## gaseous Cr(CO)4(OH2), name: aquatetracarbonylchromium
B2GP-PLYP-D3(BJ)//ωB97X-D3(BJ) results
remark: not checked against measurements; the double hybrid and the other functionals disagree; this method's vertical and adiabatic electronic energies are in an impossible order, so at least one is poor
vertical ionization energy: 8.38 eV

## gaseous Zr(vinyl)(NMe2)3, name: tris(dimethylamido)(vinyl)zirconium
B2GP-PLYP-D3(BJ)//ωB97X-D3(BJ) results
remark: not checked against measurements
vertical ionization energy: 7.86 eV
adiabatic ionization energy (the cation is rearranged): 6.95 eV

## gaseous AlMe2(OPh), name: dimethyl(phenoxo)aluminium
CCSD(T)//ωB97X-D3(BJ) results
remark: not checked against measurements
vertical ionization energy: 8.38 eV
adiabatic ionization energy: 7.95 eV
adiabatic electron affinity: 0.29 eV
anion vertical detachment energy: 1.23 eV

## gaseous Cr(C2Me2)(CO)4, name: (2-butyne)tetracarbonylchromium
ωB97M-V//ωB97X-D3(BJ) results
remark: not checked against measurements
vertical ionization energy: 7.48 eV
vertical electron affinity: 0.44 eV
adiabatic electron affinity: 0.87 eV
anion vertical detachment energy: 1.40 eV

## gaseous Te(NH2)(NHtBu), name: amido(tert-butylamido)tellurium
B2GP-PLYP-D3(BJ)//ωB97X-D3(BJ) results
remark: not checked against measurements
vertical ionization energy: 7.94 eV
adiabatic electron affinity: 0.27 eV
anion vertical detachment energy: 1.44 eV

## gaseous Sn(OMe)4, name: tetramethoxotin
CCSD(T)//ωB97X-D3(BJ) results
remark: not checked against measurements
vertical ionization energy: 10.33 eV
adiabatic ionization energy: 9.43 eV
adiabatic electron affinity: 1.06 eV
anion vertical detachment energy: 2.50 eV

## gaseous NiO(OH), name: hydroxooxonickel
CCSD(T)//ωB97X-D3(BJ) results
remark: not checked against measurements; this method's vertical and adiabatic electronic energies are in an impossible order, so at least one is poor
vertical ionization energy: 10.66 eV

## gaseous Mn(OH)(acac), name: (acetylacetonato)(hydroxo)manganese
r2SCAN-D4//ωB97X-D3(BJ) results
remark: not checked against measurements
vertical ionization energy: 7.77 eV
adiabatic ionization energy: 6.99 eV
vertical electron affinity: 0.31 eV
adiabatic electron affinity: 0.59 eV
anion vertical detachment energy: 0.83 eV

## gaseous TaCl4(NiPr2), name: tetrachloro(diisopropylamido)tantalum
PBE0-D3(BJ)//ωB97X-D3(BJ) results
remark: not checked against measurements
vertical ionization energy: 8.92 eV
vertical electron affinity: 1.59 eV
adiabatic electron affinity: 1.84 eV
anion vertical detachment energy: 2.08 eV

## gaseous Hf(NMe2)3(OAc), name: (acetato)tris(dimethylamido)hafnium
r2SCAN-D4//ωB97X-D3(BJ) results
remark: not checked against measurements
vertical ionization energy: 6.84 eV
adiabatic ionization energy: 6.47 eV

## gaseous Hf(OMe)3(OSiMe3), name: trimethoxo(trimethylsiloxo)hafnium
PBE0-D3(BJ)//ωB97X-D3(BJ) results
remark: not checked against measurements
vertical ionization energy: 8.99 eV
adiabatic ionization energy: 8.67 eV

## gaseous WCl5(NMe3), name: pentachloro(trimethylamine)tungsten
B2GP-PLYP-D3(BJ)//ωB97X-D3(BJ) results
remark: not checked against measurements
vertical ionization energy: 7.78 eV
adiabatic ionization energy: 7.69 eV
vertical electron affinity: 2.76 eV
adiabatic electron affinity: 3.06 eV
anion vertical detachment energy: 3.23 eV

## gaseous Cr(CO)5(CNMe), name: pentacarbonyl(methyl isocyanide)chromium
r2SCAN-D4//ωB97X-D3(BJ) results
remark: the double hybrid and the other functionals disagree
vertical ionization energy: 7.86 eV

## gaseous ScCl2(OtBu), name: (tert-butoxo)dichloroscandium
CCSD(T)//ωB97X-D3(BJ) results
remark: not checked against measurements
vertical ionization energy: 10.59 eV
adiabatic ionization energy: 9.76 eV
vertical electron affinity: 0.91 eV
adiabatic electron affinity: 1.11 eV
anion vertical detachment energy: 1.37 eV

## gaseous Zr(tBu)(OMe)3, name: (tert-butyl)trimethoxozirconium
ωB97M-V//ωB97X-D3(BJ) results
remark: not checked against measurements
vertical ionization energy: 7.62 eV
adiabatic ionization energy: 6.83 eV

## gaseous Pt(CO)3(PMe3), name: tricarbonyl(trimethylphosphine)platinum
r2SCAN-D4//ωB97X-D3(BJ) results
remark: not checked against measurements
vertical ionization energy: 7.69 eV
adiabatic ionization energy: 7.16 eV
adiabatic electron affinity (the anion is in loosely held pieces): 0.64 eV
anion vertical detachment energy (the anion is in loosely held pieces): 1.77 eV